DFT results

## InBiS (C2/m)
HSE06+D3(BJ) results
computed smallest direct gap: 1.007 eV